DFT results

rhombohedral Bi was studied in rev-vdW-DF2, where its K_0 equals 34 GPa. As measured, it has a bulk modulus of 30 GPa.